Q: What does HSE06 give for orthorhombic Ac2Cu2O5 (space group Pmmm)?
A: The atomic volume is 13.6 Å3/atom.